PBE gives Ti5Ga4 [P63/mcm, hexagonal] a density of states within about 0.4 eV of the Fermi level of 1.043 states/eV per atom.
SevenNet-l3i5+D3(BJ) (machine-learned potential) gives CeZrO2S2 [R3m, rhombohedral] a shear modulus (Hill average) of 16.76 GPa, a Young's modulus (Hill average) of 44.91 GPa, an elastic constant C11 of 118.8 GPa, an elastic constant C12 of 33.12 GPa, an elastic constant C13 of 25.85 GPa and an elastic constant C33 of 50.49 GPa.
vdW-DF-C09 gives Cd6Se3TeS2 [Cm] an electron effective mass of 0.07 m_e.
PBEsol predicts that a 2D form of WMoS4 has a mean distance to the nearest neighbour of 2.402 Å, a height between the outermost atoms of 3.462 Å, a lattice constant a of 3.144 Å, a lattice constant b of 5.655 Å and a mean distance from S to its 3 nearest neighbours of 2.425 Å.